amorphous HfO2 on amorphous SiO2, Hf atom (bonded to 6 O at 1.97 to 2.73 Å; 2.1 Å from the defect's centre; 4.8 Å into the amorphous HfO2 from the interface) at an O vacancy (charge +1; spin moment 1 μB; 5.5 Å into the amorphous HfO2 from the interface) in a stack; HSE06 ΔSCF (remark: atoms' shifts narrowly missed their lab check; one small model of the interface; the mean of any spin-split line; the frozen core made Hf's shifts 21% too large in test molecules); core-level Hf 4f binding-energy shift (relative to the mean line inside the amorphous HfO2 without the defect): -0.65 eV
baddeleyite-type hafnium dioxide, copper in an interstitial position, charge +1, atom: Hf with 7 O at 2.09 to 2.22 Å and 1 Cu at 2.67 Å, 2.7 Å from the defect; r2SCAN ΔSCF (remark: such values missed their lab check, which had only other elements; the frozen core may make Hf's shifts 10 to 20% too large); core-level Hf 4f binding-energy shift (relative to the perfect crystal): 0.22 eV; initial-state part of the Hf 4f shift (relative to the perfect crystal): 0.31 eV; final-state (screening) part of the Hf 4f shift (relative to the perfect crystal): -0.09 eV
monoclinic HfO₂(010) slab contacted on both sides by TiN(001), with a surplus of 3.7 O atoms nm⁻², Hf atom (bonded to 6 O at 2.06 to 2.19 Å; 2.6 Å from the defect's centre; 2.9 Å into the monoclinic HfO2(010) from the electrode's outer plane) at interstitial H (2.2 Å into the monoclinic HfO2(010) from the electrode's outer plane) in a stack; r2SCAN ΔSCF (remark: atoms' shifts narrowly missed their lab check; one small model of the interface; the frozen core made Hf's shifts 21% too large in test molecules); core-level Hf 4f binding-energy shift (relative to the same atom without the defect): 0.35 eV
o-Hf₀.₅Zr₀.₅O₂(100)/a-SiO₂ heterostructure, Hf atom (bonded to 7 O at 2.09 to 2.21 Å and 1 H at 2.46 Å; bonded to the added H; 4.0 Å into the orthorhombic Hf0.5Zr0.5O2 from the interface) at interstitial H (charge -1; 3.4 Å into the orthorhombic Hf0.5Zr0.5O2 from the interface) in a stack; r2SCAN ΔSCF on HSE06 geometries (remark: atoms' shifts narrowly missed their lab check; one small model of the interface; the alloy is an ordered stand-in; the frozen core made Hf's shifts 21% too large in test molecules); core-level Hf 4f binding-energy shift (relative to the mean line inside the orthorhombic Hf0.5Zr0.5O2 without the defect): -0.24 eV